- Cd$_2$B$_2$O$_5$ (space group P$\bar{1}$, no. 2), Si-on-B substitution, site 2i at 0.33 0.33 0.66, in the growth that favours it most: r2SCAN with HSE06 band edges E$_f$(q = +1, E$_F$ = E$_{VBM}$) -1.63 eV, E$_f$(q = -1, E$_F$ = E$_{VBM}$) 6.30 eV
- La$_2$ZnTiO$_6$ (space group P2$_1$/c, no. 14), La vacancy, in the growth that favours it most: r2SCAN with HSE06 band edges (remark: further charges may be stable) E$_f$(q = +3, E$_F$ = E$_{VBM}$) 3.36 eV, E$_f$(q = +2, E$_F$ = E$_{VBM}$) 3.15 eV, E$_f$(q = +1, E$_F$ = E$_{VBM}$) 4.03 eV, E$_f$(q = 0, E$_F$ = E$_{VBM}$) 5.11 eV, E$_f$(q = -1, E$_F$ = E$_{VBM}$) 6.18 eV, E$_f$(q = -3, E$_F$ = E$_{VBM}$) 7.66 eV
- K2LiInAs2 (space group Cmce), V on Li's site, in the growth that favours it most: r2SCAN+rVV10 with HSE06 band edges E$_f$(q = +3, E$_F$ = E$_{VBM}$) 0.29 eV, E$_f$(q = +2, E$_F$ = E$_{VBM}$) -0.20 eV, E$_f$(q = +1, E$_F$ = E$_{VBM}$) 0.26 eV, E$_f$(q = 0, E$_F$ = E$_{VBM}$) 1.54 eV, E$_f$(q = -1, E$_F$ = E$_{VBM}$) 3.22 eV
- SrMg$_2$Bi$_2$ (space group P$\bar{3}$m1, no. 164), antisite Sr on the Mg sublattice, in the growth that favours it most: r2SCAN+rVV10 with HSE06 band edges E$_f$(q = 0, E$_F$ = E$_{VBM}$) 0.89 eV
- CrVO4-type InPO$_4$, interstitial H, in the growth that favours it most: r2SCAN with HSE06 band edges (remark: further charges may be stable) E$_f$(q = +1, E$_F$ = E$_{VBM}$) -2.09 eV, E$_f$(q = 0, E$_F$ = E$_{VBM}$) 1.94 eV, E$_f$(q = -1, E$_F$ = E$_{VBM}$) 6.91 eV
- SrIn2Se4 (space group Fddd), Mg on In's site, site 32h at 0.09 0.0 0.95, in the growth that favours it most: r2SCAN+rVV10 with HSE06 band edges (remark: further charges may be stable) E$_f$(q = 0, E$_F$ = E$_{VBM}$) 1.14 eV, E$_f$(q = -1, E$_F$ = E$_{VBM}$) 1.65 eV
- monoclinic Cu2HgSnSeS3 (space group Cm, monoclinic), La atom occupying a Hg lattice site (La_Hg), growth conditions most conducive to defect formation: r2SCAN with HSE06 band edges E$_f$(q = +1, E$_F$ = E$_{VBM}$) 0.93 eV, E$_f$(q = 0, E$_F$ = E$_{VBM}$) 1.55 eV
- TlAgTe (space group Pnma, no. 62), Ag interstitial, in the growth that favours it most: r2SCAN+rVV10 with HSE06 band edges E$_f$(q = +1, E$_F$ = E$_{VBM}$) 0.18 eV, E$_f$(q = 0, E$_F$ = E$_{VBM}$) 1.27 eV